Within HSE06 ΔSCF on r2SCAN+rVV10 geometries, a surface Zn atom (bonded to 3 O, and to N of the adsorbate; 1.2 Å below the adsorbate-free surface's top heavy atom) beside intact adsorbed SiMe3(NMe2) on hydroxylated wz-ZnO(0001) (5.6 μ-OH nm⁻²) (surface coverage 0.92 nm⁻²) (remark: its lab check passed, but had no case like this; the slab has an unscreened polarization field; the slab's own field lowers the top's lines by roughly 0.2 eV against the substrate's; a bond of the surface opens) is found to have a ΔE_B(Zn 2p3/2) relative to the substrate line of 0.82 eV.